native oxide of tungsten, modeled as amorphous WO₃ with 4.1 OH per nm², HfCl4 adsorbed on a full inhibitor layer of (dimethylamino)trimethylsilane (bound by SiMe3(NMe2) + H* → SiC3H9* + C2H7N; 2.7 per nm²), less one molecule per cell,, A = 1.46 nm² per cell; rev-vdW-DF2//r2SCAN+rVV10 (remark: not checked against measurements; one patch of a glass that a learned potential made); molecular adsorption energy (negative if bound): -0.94 eV
amorphous indium gallium zinc oxide with an atomic ratio of In:Ga:Zn = 1:3:2, O atom (bonded to 1 In, 1 Ga and 1 Zn; 2.98 Å from the defect) at interstitial H (charge +1; as a hydroxyl; nearest metals Ga at 2.4 Å, Zn at 2.6 Å, In at 2.6 Å, Ga at 2.7 Å and Zn at 2.9 Å); LAK on r2SCAN geometries (remark: such values missed their lab check; a learned potential made the glass); ¹⁷O C_Q: 4.74 MHz
β-silicon nitride, N_Si center, spin-polarized, total moment 1 μB at charge state 0 and 0 μB at charge state -1, not the lowest-energy structure but a metastable one at charge state -1; HSE06 + one-dimensional multiphonon theory (remark: other routes probably dominate; depends on where the coupling is taken; such values missed their lab check badly, and real capture can be far faster); direct multiphonon hole capture cross-section at room temperature, charge state -1: 2.6e-19 cm²; direct multiphonon hole capture cross-section at 150 K, charge state -1: 2.1e-19 cm²; direct multiphonon hole capture cross-section at 450 K, charge state -1: 5.7e-19 cm²; direct multiphonon hole capture coefficient at room temperature for the defect in charge state -1: 3e-12 cm³/s; Ea of the hole-capture cross-section σp(T) around 300 K (initial charge state q = -1): 0.03 eV
metal-ferroelectric-metal stack of (001)-oriented P4mm BaTiO₃ and Pd(001) electrodes at zero bias, 17 cation planes thick, ending in TiO2, fcc Pd strained to fit the film, abrupt single-domain model; LDA on r2SCAN+rVV10 geometries (remark: not checked against measurements; carriers spilled into the film in r2SCAN+rVV10, so barriers and fields reflect a pinned band edge, not the interface); out-of-plane electric field Ez inside the film (negative if antiparallel to P): -1.6 MV/cm
stepped Si(001)-(2×1) with nonrebonded SB steps, H-terminated except at the reaction site, reaction GeH4(g) → GeH3* + H* (dissociative adsorption) at two neighbouring atoms of a step's edge (bare Si and bare Si), A = 4.73 nm² per surface cell; RPBE//r2SCAN+rVV10 (remark: r2SCAN+rVV10 missed its lab check on barriers; a spin crossing wasn't calculated); surface reaction barrier from the adsorbed reactant, E_act: 0.15 eV; relative energy of the transition state (zero = separated reactants): 0.34 eV; activation energy for the back reaction: 2.14 eV; energetic span of the reaction path (largest rise from any state to a later one): 0.34 eV
OH-terminated amorphous SiO₂ (4.1 OH nm⁻²), reaction [C5H9O2]* + MoO2Cl2 → Cl* + [C5H9O2]MoO2Cl at a full inhibitor layer of pivalic acid (bound by tBuCOOH + OH* → C5H9O2* + H2O; 2.8 per nm²), 1.45 nm² surface unit cell, gas-phase pressure of 10 Pa; transition-state theory on r2SCAN+rVV10 (remark: not checked against measurements; one patch of a glass that a learned potential made; the slab has a lower form; with estimated vibrations); log10 of the net rate per site in s⁻¹ at 250 °C, ignoring competing reactions: -11.3; log10 of the net rate per site in s⁻¹ at 400 °C, ignoring competing reactions: -9.0; log10 of the net rate per site in s⁻¹ at 550 °C, ignoring competing reactions: -7.4
rock salt AlN with Ca on 16.7% of the cation sites and Hf on 16.7% of the cation sites, stress-free, one quasi-random Al32Ca8Hf8N48 cell; LDA (remark: not checked against measurements); a-axis length: 4.270 Å
isolated neutral Cr–Kr atom pair, lowest-lying state found, central collision (b = 0), energy in the centre-of-mass frame; scalar-relativistic r2SCAN (remark: not checked against measurements); internuclear separation at closest approach for E = 1 eV: 2.257 Å; internuclear separation at closest approach for E = 3 eV: 1.967 Å; internuclear separation at closest approach for E = 10 eV: 1.643 Å; internuclear separation at closest approach for E = 30 eV: 1.350 Å; internuclear separation at closest approach for E = 100 eV: 1.051 Å; internuclear separation at closest approach for E = 300 eV: 0.806 Å
gas-phase reaction Al(dmap)3 + H2O → Al(OH)(dmap)2 + Hdmap, dmap: 1-dimethylamino-2-propoxo; transition-state theory on ωB97M(2)//PBE0-D3(BJ) (remark: not checked against measurements; the barrier from the reactants' complex may be much higher); log10(k_obs/s⁻¹) under pseudo-first-order conditions, 100 Pa co-reactant, 200 °C: -1.9; log10(k_obs/s⁻¹) under pseudo-first-order conditions, 100 Pa co-reactant, 300 °C: -1.4; log10(k_obs/s⁻¹) under pseudo-first-order conditions, 100 Pa co-reactant, 400 °C: -0.9
h-boron nitride [P6₃/mmc], Kᵢ center; DD-RSH-CAM (remark: a lower state may be missing; this method missed its lab check); (+1/0) defect level above the top of the valence band: 5.93 eV; donor ionization energy (+1/0): 0.80 eV
non-crystalline In-Ga oxide of metal composition In:Ga = 1:2, Ga atom (bonded to 4 O at 1.81 to 1.90 Å) (the lower in coupling of 2 such), no defects, quench #1; LAK on r2SCAN geometries (remark: such values missed their lab check; a learned potential made the glass; the sign means little, as η is near 1); ⁷¹Ga C_Q: -15.8 MHz
O vacancy close to the o-Hf₀.₅Zr₀.₅O₂(100)/a-SiO₂ heterointerface, 0.3 Å into the orthorhombic Hf0.5Zr0.5O2 from interface 1, at a site bonded to 1 Hf + 1 Si + 1 Zr; r2SCAN (remark: one site in one model; the same calculation in HSE06 missed its lab check); U_eff (q = +1): -1.46 eV; U_eff (q = 0): 1.87 eV; U_eff (q = -1): 0.09 eV
adsorbate reaction SiCl* + H* ⟶ HCl* + Si* on the (111) surface of iridium; rev-vdW-DF2 (remark: this method missed its lab check); Ea relative to separately adsorbed reactants: 1.82 eV
LaMgAg intermetallic [P6̄2m], r2SCAN-relaxed structure; PBEsol; (ρ₀λ)_a, constant mean free path: 21.6 ×10⁻¹⁶ Ω m²; c-axis ρ₀λ figure of merit in the constant-mean-free-path approximation: 11.7 ×10⁻¹⁶ Ω m²; ρ·λ (constant-MFP model, with ρ taken as 3/Tr σ): 16.8 ×10⁻¹⁶ Ω m²
wurtzite zinc(II) oxide [P6₃mc], v_Zn-Cu_Zn complex, charge 0, spin 3/2, about C1 symmetry, nucleus: Zn with 4 O at 1.94 to 2.01 Å, 3.18 Å from the atom with the most spin; r2SCAN on HSE06 geometries (remark: another electronic state than HSE06's; sensitive to the k-mesh); CQ(⁶⁷Zn): 10.7 MHz; site spin magnetisation (Voronoi-cell integration): 0.018 electrons
isolated Mg adatom on clean Ta-terminated θ-TaN(0001); r2SCAN+rVV10 (remark: this method missed its lab check on metal adatoms; the program warned about an electronic state; the slab's magnetism may be an artefact); energy of adsorption from the free atom (negative for stable adsorption): -2.640 eV